First-principles data

TASK on r2SCAN geometries predicts that the (0001) double Shockley stacking fault (6,2) in CSi [#186] (4H polytype, Zhdanov numbers counted towards the Si face, under 2% compressive biaxial strain in the plane, repeated every 51 Å) (remark: not checked against measurements) has a calculated BGN of 0.677 eV, a VBM shift relative to the perfect crystal of 0.039 eV and a conduction band minimum relative to that of the pristine bulk of -0.638 eV.
HSE06 on r2SCAN geometries predicts that the twin lamella three spacings thick on (111) in Ge [Fd-3m] (both faces together, repeated every 59 Å) (remark: not checked against measurements) has a calculated BGN of 0.087 eV, a VBM shift relative to the perfect crystal of 0.025 eV, a conduction band minimum relative to that of the pristine bulk of -0.062 eV and a calculated band gap of the perfect crystal of 0.753 eV.
HSE06 on r2SCAN geometries gives the I2 stacking fault on (0001) in GaP [P63mc] (repeated every 51 Å) (remark: a shift away from the gap comes only from the repetition) a calculated BGN of -0.006 eV, a VBM shift relative to the perfect crystal of -0.008 eV and a conduction band minimum relative to that of the pristine bulk of -0.002 eV.
HSE06 on r2SCAN geometries gives the anti-phase boundary on the (110) plane in BN [#216] (after sliding sideways from the ideal structure, under 3% compressive strain along the plane's normal, counting the work against that constant stress, repeated every 28 Å) (remark: not checked against measurements) a calculated BGN of 1.266 eV, a VBM shift relative to the perfect crystal of 1.226 eV, a conduction band minimum relative to that of the pristine bulk of -0.040 eV and a calculated band gap of the perfect crystal of 5.593 eV.
HSE06 on r2SCAN geometries predicts that the inclusion of four hexagonally stacked layers on (111) in ZnS [F-43m] (both faces together, repeated every 50 Å) (remark: not checked against measurements; a shift away from the gap comes only from the repetition) has a calculated BGN of -0.006 eV, a VBM shift relative to the perfect crystal of 0.011 eV and a conduction band minimum relative to that of the pristine bulk of 0.017 eV.
TASK on r2SCAN geometries predicts that the (111) ISF in AsB [#216] (repeated every 47 Å) (remark: not checked against measurements; a shift away from the gap comes only from the repetition) has a calculated BGN of 0.015 eV, a VBM shift relative to the perfect crystal of 0.047 eV and a conduction band minimum relative to that of the pristine bulk of 0.032 eV.
TASK on r2SCAN geometries gives the anti-phase boundary on the (110) plane in CdTe [#216] (after sliding sideways from the ideal structure, under 3% tensile strain along the plane's normal, counting the work against that constant stress, repeated every 31 Å) (remark: not checked against measurements) a calculated BGN of 0.881 eV, a VBM shift relative to the perfect crystal of 0.529 eV and a conduction band minimum relative to that of the pristine bulk of -0.352 eV.
TASK on r2SCAN geometries gives the coherent twin boundary on (111) in Si [Fd-3m] (repeated every 34 Å) (remark: not checked against measurements; a shift away from the gap comes only from the repetition) a calculated BGN of -0.019 eV, a VBM shift relative to the perfect crystal of 0.028 eV and a conduction band minimum relative to that of the pristine bulk of 0.048 eV.
TASK on r2SCAN geometries predicts that the IDB* configuration of the (10-10) inversion domain boundary in AlN [#186] (under 3% compressive strain along the plane's normal, counting the work against that constant stress, repeated every 28 Å) (remark: not checked against measurements) has a calculated BGN of 0.101 eV, a VBM shift relative to the perfect crystal of 0.089 eV and a conduction band minimum relative to that of the pristine bulk of -0.011 eV.
HSE06 on r2SCAN geometries predicts that the coherent twin boundary with (111) as the twin plane in AsIn [#216] (a rotation twin, under 2% tensile biaxial strain in the plane, repeated every 35 Å) (remark: not checked against measurements; the cell has little or no gap) has a calculated BGN of 0.045 eV, a VBM shift relative to the perfect crystal of 0.042 eV, a conduction band minimum relative to that of the pristine bulk of -0.003 eV and a calculated band gap of the perfect crystal of 0.157 eV.
TASK on r2SCAN geometries predicts that the coherent twin boundary with (111) as the twin plane in InP [#216] (a rotation twin, under 2% compressive biaxial strain in the plane, repeated every 34 Å) (remark: not checked against measurements; a shift away from the gap comes only from the repetition) has a calculated BGN of -0.004 eV, a VBM shift relative to the perfect crystal of 0.004 eV and a conduction band minimum relative to that of the pristine bulk of 0.008 eV.
r2SCAN meta-GGA gives the shifted (110) APB in TeZn [#216] (after sliding sideways from the ideal structure, repeated every 30 Å) (remark: not checked against measurements; a shift away from the gap comes only from the repetition) a calculated BGN of 0.032 eV, a VBM shift relative to the perfect crystal of 0.066 eV and a conduction band minimum relative to that of the pristine bulk of 0.034 eV.
TASK on r2SCAN geometries gives the I1 stacking fault on (0001) in CdS [#186] (repeated every 51 Å) (remark: not checked against measurements) a calculated BGN of 0.013 eV, a VBM shift relative to the perfect crystal of 0.003 eV and a conduction band minimum relative to that of the pristine bulk of -0.010 eV.
TASK on r2SCAN geometries predicts that the (111) ISF in SeZn [#216] (under 2% compressive biaxial strain in the plane, repeated every 46 Å) (remark: not checked against measurements; a shift away from the gap comes only from the repetition) has a calculated BGN of -0.004 eV, a VBM shift relative to the perfect crystal of 0.004 eV and a conduction band minimum relative to that of the pristine bulk of 0.008 eV.
HSE06 on r2SCAN geometries gives the (111) ISF in AlAs [#216] (under 3% tensile strain along the plane's normal, counting the work against that constant stress, repeated every 47 Å) (remark: not checked against measurements; a shift away from the gap comes only from the repetition) a calculated BGN of -0.009 eV, a VBM shift relative to the perfect crystal of 0.024 eV and a conduction band minimum relative to that of the pristine bulk of 0.033 eV.
HSE06 on r2SCAN geometries gives the coherent twin boundary on (111) in InSb [F-43m] (a rotation twin, under 2% tensile biaxial strain in the plane, repeated every 34 Å) (remark: not checked against measurements; the cell has little or no gap) a calculated BGN of 0.119 eV, a VBM shift relative to the perfect crystal of 0.110 eV, a conduction band minimum relative to that of the pristine bulk of -0.009 eV and a calculated band gap of the perfect crystal of 0.188 eV.
TASK on r2SCAN geometries gives the (111) ISF in C [#227] (under 3% compressive strain along the plane's normal, counting the work against that constant stress, repeated every 46 Å) (remark: not checked against measurements; a shift away from the gap comes only from the repetition) a calculated BGN of -0.053 eV, a VBM shift relative to the perfect crystal of -0.024 eV and a conduction band minimum relative to that of the pristine bulk of 0.029 eV.
HSE06 on r2SCAN geometries predicts that the I2 stacking fault on (0001) in BeO [P63mc] (repeated every 48 Å) has a calculated BGN of 0.058 eV, a VBM shift relative to the perfect crystal of 0.019 eV, a conduction band minimum relative to that of the pristine bulk of -0.039 eV and a calculated band gap of the perfect crystal of 9.564 eV.
HSE06 on r2SCAN geometries predicts that the (111) ISF in AlSb [#216] (under 2% tensile biaxial strain in the plane, repeated every 49 Å) (remark: not checked against measurements; a shift away from the gap comes only from the repetition) has a calculated BGN of 0.118 eV, a VBM shift relative to the perfect crystal of -0.005 eV and a conduction band minimum relative to that of the pristine bulk of -0.123 eV.
r2SCAN meta-GGA gives the shifted (110) APB in AlP [#216] (after sliding sideways from the ideal structure, repeated every 30 Å) (remark: not checked against measurements; a shift away from the gap comes only from the repetition) a calculated BGN of 0.174 eV, a VBM shift relative to the perfect crystal of 0.207 eV and a conduction band minimum relative to that of the pristine bulk of 0.033 eV.
TASK on r2SCAN geometries predicts that the four-layer hexagonal inclusion on (111) in BeSe [#216] (both faces together, repeated every 57 Å) (remark: not checked against measurements; a shift away from the gap comes only from the repetition) has a calculated BGN of -0.003 eV, a VBM shift relative to the perfect crystal of 0.034 eV and a conduction band minimum relative to that of the pristine bulk of 0.037 eV.
r2SCAN meta-GGA predicts that the coherent twin boundary with (111) as the twin plane in GaSb [#216] (a rotation twin, under 2% compressive biaxial strain in the plane, repeated every 36 Å) (remark: not checked against measurements; a shift away from the gap comes only from the repetition) has a calculated BGN of 0.003 eV, a VBM shift relative to the perfect crystal of 0.013 eV and a conduction band minimum relative to that of the pristine bulk of 0.010 eV.
HSE06 on r2SCAN geometries gives the intrinsic stacking fault on (111) in GaAs [F-43m] (under 3% compressive strain along the plane's normal, counting the work against that constant stress, repeated every 44 Å) (remark: not checked against measurements; a shift away from the gap comes only from the repetition) a calculated BGN of 0.116 eV, a VBM shift relative to the perfect crystal of -0.010 eV and a conduction band minimum relative to that of the pristine bulk of -0.126 eV.
TASK on r2SCAN geometries predicts that the I1 stacking fault on (0001) in GaN [P63mc] (under 3% tensile strain along the plane's normal, counting the work against that constant stress, repeated every 51 Å) (remark: not checked against measurements) has a calculated BGN of 0.022 eV, a VBM shift relative to the perfect crystal of 0.010 eV and a conduction band minimum relative to that of the pristine bulk of -0.012 eV.